Within LAK ΔSCF on r2SCAN geometries, a Ga atom (neighbours O at 1.81, 1.83, 1.87 and 1.87 Å; nearest metal Ga at 3.04 Å) in low-density non-crystalline InGaZnO4 (mass density 5.24 g/cm³) (defect-free, quenched sample 5) (remark: not checked against measurements; a learned potential made the glass) is found to have a Ga 2p XPS binding energy shift vs. the mean over Ga atoms in the defect-free film of 0.19 eV.